We ran r2SCAN+rVV10 on a free-standing (010) film of 6 cation layers cut from polar orthorhombic (Pca21) ZrO2 (polar axis c, with 4 H2O taken up on each face per 27 Å² cell) (remark: not checked against measurements; some molecules are loosely bound and turn easily; sensitive to the arrangement of H) and found that its effective coordination number in cation layer 1, counted from the surface with the higher vacuum level is 6.8, its effective coordination number in cation layer 2, counted from the surface with the higher vacuum level is 6.8, its effective coordination number in cation layer 3, counted from the surface with the higher vacuum level is 6.7, its effective coordination number in cation layer 4, counted from the surface with the higher vacuum level is 6.7, its effective coordination number in cation layer 5, counted from the surface with the higher vacuum level is 6.2 and its effective coordination number in cation layer 6, counted from the surface with the higher vacuum level is 7.5.
We ran r2SCAN+rVV10 on a free-standing (001) film of 4 cation layers cut from α-PbO2-type (Pbcn) SnO2 (indexed on a 4.7 × 5.7 × 5.2 Å cell, bare) (remark: not checked against measurements; it may have no barrier to the lower form; only metastable) and found that its effective coordination number in cation layer 1, counted from the surface with the higher vacuum level is 4.8, its effective coordination number in cation layer 2, counted from the surface with the higher vacuum level is 5.9, its effective coordination number in cation layer 3, counted from the surface with the higher vacuum level is 6.0 and its effective coordination number in cation layer 4, counted from the surface with the higher vacuum level is 4.8.
When a freestanding Hf0.5Zr0.5O2 membrane with (101) faces and 5 cation layers, derived from the tetragonal P42/nmc polymorph (clean film at a biaxial strain of -1.5%, Hf planes alternating with Zr planes, indexed to a 3.6 × 3.6 × 5.2 Å bulk cell) is calculated with r2SCAN+rVV10 (remark: not checked against measurements), the effective coordination number (ECoN) of cation layer 1 from the positive polar face is 6.4, the effective coordination number (ECoN) of cation layer 2 from the positive polar face is 7.2, the effective coordination number (ECoN) of cation layer 3 from the positive polar face is 7.1, the effective coordination number (ECoN) of cation layer 4 from the positive polar face is 7.2 and the effective coordination number (ECoN) of cation layer 5 from the positive polar face is 6.4.
We ran r2SCAN+rVV10 on a free-standing (110) film of 8 cation layers cut from polar orthorhombic (Pca21) HfO2 (polar axis c, at -3% biaxial strain, bare) (remark: not checked against measurements; it may have no barrier to the lower form; only metastable) and found that its effective coordination number (ECoN) of cation layer 1, counted from the surface (average of the two surfaces) is 5.4, its effective coordination number (ECoN) of cation layer 2, counted from the surface (average of the two surfaces) is 6.7, its effective coordination number (ECoN) of cation layer 3, counted from the surface (average of the two surfaces) is 6.9 and its effective coordination number (ECoN) of cation layer 4, counted from the surface (average of the two surfaces) is 6.8.
When a free-standing (100) film of 5 cation layers cut from body-centred tetragonal (P42/mnm) AlN (indexed on a 5.3 × 5.3 × 3.1 Å cell, bare) is calculated with r2SCAN+rVV10 (remark: not checked against measurements), the effective coordination number (ECoN) of cation layer 1, counted from the surface (average of the two surfaces) is 3.4, the effective coordination number (ECoN) of cation layer 2, counted from the surface (average of the two surfaces) is 3.9 and the effective coordination number (ECoN) of cation layer 3, counted from the surface (average of the two surfaces) is 4.0.
We ran r2SCAN+rVV10 on a free-standing (001) film of 6 cation layers cut from brookite (Pbca) TiO2 (indexed on a 9.2 × 5.4 × 5.1 Å cell, with 2 HCl taken up on each face per 50 Å² cell) (remark: not checked against measurements) and found that its effective coordination number (ECoN) of cation layer 1, counted from the surface (average of the two surfaces) is 5.1, its effective coordination number (ECoN) of cation layer 2, counted from the surface (average of the two surfaces) is 5.7 and its effective coordination number (ECoN) of cation layer 3, counted from the surface (average of the two surfaces) is 5.7.
When a free-standing (100) nanosheet of β-Ga2O3 (C2/m) containing 6 layers of cations (indexed on a 12.2 × 3.0 × 5.8 Å cell, 2×1 cell, with 1 × (3 O replaced by 2 N) on each face per 35 Å² cell) is calculated with r2SCAN+rVV10 (remark: not checked against measurements), the effective coordination number (ECoN) of cation layer 1, counted from the surface (average of the two surfaces) is 3.6, the effective coordination number (ECoN) of cation layer 2, counted from the surface (average of the two surfaces) is 4.9 and the effective coordination number (ECoN) of cation layer 3, counted from the surface (average of the two surfaces) is 4.9.
We ran r2SCAN+rVV10 on an unsupported (11-20) nanosheet of 10 cation layers taken from the wurtzite polymorph of ZnO (P6_3mc) (1 H2O adsorbed on each surface per 29 Å² cell) (remark: not checked against measurements) and found that its effective coordination number (ECoN) of cation layer 1, counted from the surface (average of the two surfaces) is 3.4, its effective coordination number (ECoN) of cation layer 2, counted from the surface (average of the two surfaces) is 4.0, its effective coordination number (ECoN) of cation layer 3, counted from the surface (average of the two surfaces) is 4.0, its effective coordination number (ECoN) of cation layer 4, counted from the surface (average of the two surfaces) is 4.0 and its effective coordination number (ECoN) of cation layer 5, counted from the surface (average of the two surfaces) is 4.0.